DFT results

formula	case	functional	remark	result
bare W(110) surface	SiH2I2 adsorbed on a full inhibitor layer of butanethiol (bound by BuSH → C4H9S* + ½ H2; 6.1 per nm²), less one molecule per cell,, 1.48 nm² surface unit cell, gas-phase pressure of 10 Pa	transition-state theory on rev-vdW-DF2//r2SCAN+rVV10	not checked against measurements; the reference layer relaxed to a lower form; with estimated vibrations	lg θeq for molecular adsorption at 400 °C, with no reactions considered -11.0
methylated amorphous SiO2 (a model of SiOCH), with 2.8 Si-CH3 and 1.4 OH per nm², carrying the product of O-H* + MoCp2H2 → O-MoH2(C5H5)* + CpH	H2 adsorbed, 1.45 nm² surface unit cell, gas-phase pressure of 10 Pa	transition-state theory on rev-vdW-DF2//r2SCAN+rVV10	not checked against measurements; one patch of a glass that a learned potential made; the slab may have a lower form	lg θeq for molecular adsorption at 250 °C, with no reactions considered -9.2
clean (100) surface of TiN	MoCl5 adsorbed on a full inhibitor layer of butylamine (bound by BuNH2 → C4H10N* + ½ H2; 5.6 per nm²), less one molecule per cell,, 1.78 nm² surface unit cell, gas-phase pressure of 10 Pa	transition-state theory on rev-vdW-DF2//r2SCAN+rVV10	not checked against measurements; with estimated vibrations	lg θeq for molecular adsorption at 400 °C, with no reactions considered 0.0
bare Cu(111) surface	dichlorodimethylsilane adsorbed, 0.88 nm² surface unit cell, gas-phase pressure of 10 Pa	transition-state theory on rev-vdW-DF2//r2SCAN+rVV10	this method missed its lab check on desorption	lg θeq for molecular adsorption at 250 °C, with no reactions considered -8.8